## Cu4Ce3Ge4 (space group Immm, no. 71)
r2SCAN results
electrons per atom (filled shells, Ge 4s): 1.4
band centre from the Fermi level (filled shells, Ge 4s): -8.58 eV
electrons per atom (filled shells, Ge 4p): 3.1
band centre from the Fermi level (filled shells, Ge 4p): -2.53 eV

## Cu2B2Se3S (space group C2, no. 5)
r2SCAN results
electrons per atom (filled shells, Cu 3d): 9.8
band centre from the valence band top (filled shells, Cu 3d): -2.22 eV
electrons per atom (filled shells, B 2p): 2.3
electrons per atom (filled shells, Se 4p): 4.4
band centre from the valence band top (filled shells, Se 4p): -4.46 eV
electrons per atom (filled shells, S 3p): 4.4

## NaGaSe2O6 (space group Pnma, no. 62)
r2SCAN results
electrons per atom (filled shells, O 2p): 4.9
band centre from the valence band top (filled shells, O 2p): -2.69 eV

## LaPd3Se4 (space group Pm-3n)
r2SCAN results
electrons per atom (filled shells, La 5d): 1.8
electrons per atom (filled shells, La 4f): 0.3
band centre from the Fermi level (filled shells, La 4f): -1.95 eV
electrons per atom (filled shells, Pd 4d): 9.1
band centre from the Fermi level (filled shells, Pd 4d): -2.79 eV
electrons per atom (filled shells, Se 4p): 4.4

## SrFe3Cl12 (space group R3c)
r2SCAN+U+rVV10 results
electrons per atom (filled shells, Fe 3d): 5.8
band centre from the Fermi level (filled shells, Fe 3d): -5.21 eV
electrons per atom (filled shells, Cl 3p): 5.5
band centre from the Fermi level (filled shells, Cl 3p): -1.48 eV

## Hg2GeSiP4 (space group I-4, no. 82)
r2SCAN results
electrons per atom (filled shells, P 3p): 4.0
band centre from the valence band top (filled shells, P 3p): -3.35 eV

## Al3Ag2IrZr2Hf (space group Amm2, no. 38)
r2SCAN results
electrons per atom (filled shells, Hf 5d): 3.0
band centre from the Fermi level (filled shells, Hf 5d): -2.12 eV
electrons per atom (filled shells, Zr 4d): 3.0
band centre from the Fermi level (filled shells, Zr 4d): -1.87 eV
electrons per atom (filled shells, Ir 5d): 8.0
band centre from the Fermi level (filled shells, Ir 5d): -3.31 eV

## Mg2Zr3Au3 (space group P63/mcm)
r2SCAN results
electrons per atom (filled shells, Zr 4d): 3.2
band centre from the Fermi level (filled shells, Zr 4d): -2.05 eV
electrons per atom (filled shells, Au 5d): 9.6
band centre from the Fermi level (filled shells, Au 5d): -5.56 eV

## BaAuBi3 (space group Pmn21)
r2SCAN+rVV10 results
electrons per atom (filled shells, Ba 5p): 6.0
band centre from the Fermi level (filled shells, Ba 5p): -14.10 eV
electrons per atom (filled shells, Au 5d): 9.7
band centre from the Fermi level (filled shells, Au 5d): -4.58 eV
electrons per atom (filled shells, Bi 6s): 1.9
band centre from the Fermi level (filled shells, Bi 6s): -10.94 eV

## La8SiBi5 (space group I-4, no. 82)
r2SCAN+rVV10 results
electrons per atom (filled shells, La 5d): 2.1
band centre from the Fermi level (filled shells, La 5d): -2.01 eV
electrons per atom (filled shells, La 4f): 0.1
band centre from the Fermi level (filled shells, La 4f): -1.57 eV
electrons per atom (filled shells, Si 3p): 3.0
band centre from the Fermi level (filled shells, Si 3p): -1.66 eV

## Ni5Fe (space group C2/m, no. 12)
r2SCAN results
electrons per atom (filled shells, Fe 3d): 6.6
band centre from the Fermi level (filled shells, Fe 3d): -3.37 eV
electrons per atom (filled shells, Ni 3d): 8.8
band centre from the Fermi level (filled shells, Ni 3d): -2.34 eV

## Ba2Zn3InAl4 (space group P-4m2)
r2SCAN results
electrons per atom (filled shells, In 5p): 2.6
band centre from the Fermi level (filled shells, In 5p): -2.99 eV
electrons per atom (filled shells, Al 3p): 2.8
band centre from the Fermi level (filled shells, Al 3p): -2.30 eV

## SnNi9Ta2 (space group P4/mmm, no. 123)
r2SCAN results
electrons per atom (filled shells, Ta 5d): 4.1
band centre from the Fermi level (filled shells, Ta 5d): -4.09 eV
electrons per atom (filled shells, Ni 3d): 8.8
band centre from the Fermi level (filled shells, Ni 3d): -2.64 eV
electrons per atom (filled shells, Sn 5s): 1.4
band centre from the Fermi level (filled shells, Sn 5s): -8.90 eV

## C5H7Cl2N5 (space group Pnma, no. 62)
r2SCAN+rVV10 results
electrons per atom (filled shells, C 2p): 2.1
band centre from the valence band top (filled shells, C 2p): -6.15 eV
electrons per atom (filled shells, H 1s): 0.5
band centre from the valence band top (filled shells, H 1s): -7.39 eV
electrons per atom (filled shells, N 2p): 3.3
band centre from the valence band top (filled shells, N 2p): -5.75 eV

## In2Pd6B (space group Fm-3m, no. 225)
r2SCAN results
electrons per atom (filled shells, B 2p): 2.2
band centre from the Fermi level (filled shells, B 2p): -5.59 eV

## RuCu2Cl6 (space group R-3, no. 148)
r2SCAN+rVV10 results
electrons per atom (filled shells, Cu 3d): 9.6
band centre from the Fermi level (filled shells, Cu 3d): -1.30 eV
electrons per atom (filled shells, Ru 4d): 6.5
band centre from the Fermi level (filled shells, Ru 4d): -2.88 eV
electrons per atom (filled shells, Cl 3p): 5.4
band centre from the Fermi level (filled shells, Cl 3p): -3.79 eV

## Pt2AuZn3 (space group P4/mmm)
r2SCAN results
electrons per atom (filled shells, Pt 5d): 9.3
band centre from the Fermi level (filled shells, Pt 5d): -3.58 eV
electrons per atom (filled shells, Au 5d): 9.8
band centre from the Fermi level (filled shells, Au 5d): -5.24 eV
electrons per atom (filled shells, Zn 3d): 10
band centre from the Fermi level (filled shells, Zn 3d): -7.69 eV

## C7H17Cl2F3N2O4Pt (space group P-1, no. 2)
r2SCAN+rVV10 results
electrons per atom (filled shells, N 2p): 3.6
band centre from the valence band top (filled shells, N 2p): -6.14 eV
electrons per atom (filled shells, H 1s): 0.6
band centre from the valence band top (filled shells, H 1s): -5.85 eV
electrons per atom (filled shells, Pt 5d): 7.9
band centre from the valence band top (filled shells, Pt 5d): -3.63 eV

## VOF3 (space group P2_1/c, no. 14)
r2SCAN+rVV10 results
electrons per atom (filled shells, V 3d): 2.8
band centre from the valence band top (filled shells, V 3d): -2.57 eV
electrons per atom (filled shells, O 2p): 4.3
band centre from the valence band top (filled shells, O 2p): -0.87 eV
electrons per atom (filled shells, F 2p): 5.5
band centre from the valence band top (filled shells, F 2p): -2.28 eV

## MnC6O6N2H6S2F6 (space group P-1, no. 2)
r2SCAN+U+rVV10 results
electrons per atom (filled shells, F 2p): 5.1
band centre from the valence band top (filled shells, F 2p): -6.19 eV

## NbSb3O8 (space group Pc)
r2SCAN results
electrons per atom (filled shells, O 2p): 5.0
band centre from the valence band top (filled shells, O 2p): -3.01 eV

## Mg2TiIr5B2 (space group P4/mbm)
r2SCAN results
electrons per atom (filled shells, Ti 3d): 2.8
band centre from the Fermi level (filled shells, Ti 3d): -2.80 eV
electrons per atom (filled shells, Ir 5d): 8.1
band centre from the Fermi level (filled shells, Ir 5d): -3.27 eV
electrons per atom (filled shells, B 2p): 2.7
band centre from the Fermi level (filled shells, B 2p): -5.28 eV

## Pd3TiMg2 (space group Cmmm, no. 65)
r2SCAN results
electrons per atom (filled shells, Ti 3d): 2.8
band centre from the Fermi level (filled shells, Ti 3d): -2.46 eV
electrons per atom (filled shells, Pd 4d): 9.5
band centre from the Fermi level (filled shells, Pd 4d): -3.62 eV

## Li2CeYTe4 (space group P2/m)
r2SCAN+rVV10 results
electrons per atom (filled shells, Ce 5d): 1.9
electrons per atom (filled shells, Ce 4f): 1.2
band centre from the valence band top (filled shells, Ce 4f): -0.17 eV
electrons per atom (filled shells, Y 4d): 1.8
electrons per atom (filled shells, Te 5s): 1.7
band centre from the valence band top (filled shells, Te 5s): -10.82 eV